DFT results

Formula; System; Functional; Remark; Result
the aqueous cleavage of the Si-H bond of Si(GeH3)2(OH)-H (a cluster model of SiGe) by F⁻; 3 further explicit waters, etchant at 1 mol/L, associative path; ωB97M-V/SMD//B3LYP-D4; "this method missed its lab check; rough, as its top isn't a saddle"; "ΔG‡(25 °C, largest rise from reactants or any earlier minimum) 88.0 kJ/mol; decadic logarithm of the Eyring–Polanyi rate per bond in s⁻¹ at 25 °C with etchant at 1 mol dm⁻³ -2.6; log_10 of the second-order transition-state theory rate constant per bond in M⁻¹ s⁻¹ (25 °C, dilute limit) -2.6"
the gas-phase dissociative electron attachment e⁻ + CaCl2 → CaCl⁻ + Cl; -; ωB97M-V//ωB97X-D3(BJ); not checked against measurements; 0 K thermochemical threshold energy 3.79 eV
a-HfO₂ with OH coverage of 6.7 nm⁻²; C atom (bonded to 3 H and C) of intact adsorbed EtCOOH, coverage 0.84 per nm²; PBEsol ΔSCF on r2SCAN+rVV10 geometries; "not checked against measurements; one small patch, and a learned potential made the glass"; core-level C 1s binding-energy shift (relative to C bonded to 3 H and C in gaseous EtCOOH) -0.85 eV
Si-I; Se–Se complex (Se_Si–Se_Si), net spin 0 μB at charge +2 and 1 μB at charge +1; HISS; such values missed their lab check; "vertical PL energy, conduction band electron captured by the defect at q = +2 0.36 eV; Franck-Condon photoionization energy for electron release from charge +1 0.41 eV; vertical emission energy for radiative hole capture at charge state +1 1.01 eV; vertical photoionization energy for hole emission from charge state +2 1.06 eV"